First-principles data

amorphous Ga-Zn-O with Ga:Zn = 2:1, O atom (bonded to 2 Ga and 1 Zn at 1.84 to 2.01 Å), defect-free, quenched sample 7
functional: r²SCAN with semicore states
remark: such values missed their lab check; a learned potential made the glass
quadrupole coupling C_Q of ¹⁷O: 5.58 MHz

amorphous 1:4:1 indium-gallium-zinc oxide, O atom (of a hydroxyl; neighbours Zn at 2.09 Å (which has 4 O), In at 2.13 Å (5 O), Zn at 2.22 Å (5 O); H at 1.041 Å; 1.04 Å from the defect) at interstitial H (charge -1; as a hydroxyl; nearest metals Zn at 2.4 Å, Ga at 2.5 Å, In at 2.6 Å, Zn at 2.7 Å and Zn at 2.7 Å)
functional: LAK on r²SCAN geometries
remark: such values missed their lab check; a learned potential made the glass; it may ionize in a larger cell; metals trap two of the electrons, and in HSE06 such forms are almost never as stable as charge +1
quadrupole coupling C_Q of ¹⁷O: -2.47 MHz
field-gradient asymmetry η: 0.18

amorphous In-Zn-O with In:Zn = 2:1, O atom (bonded to 3 In and 1 Zn; 3.99 Å from the defect) at an O vacancy holding one H (charge +1; as H on metal; the missing O was bonded to 3 In and 1 Zn; nearest metals In at 1.9 Å, In at 2.3 Å, In at 2.3 Å, Zn at 2.7 Å and In at 3.3 Å)
functional: HSE06 on r²SCAN geometries
remark: such values missed their lab check; a learned potential made the glass
quadrupole coupling C_Q of ¹⁷O: 2.85 MHz

amorphous In-Ga oxide (In:Ga = 1:2), O atom (bonded to 1 In and 2 Ga; 3.06 Å from the defect) at an O vacancy holding one H (charge +1; as H on metal; the missing O was bonded to 2 In and 1 Ga; nearest metals Ga at 1.9 Å, In at 2.7 Å, Ga at 3.0 Å, Ga at 3.2 Å and In at 3.2 Å)
functional: HSE06 on r²SCAN geometries
remark: such values missed their lab check; a learned potential made the glass
quadrupole coupling C_Q of ¹⁷O: 4.86 MHz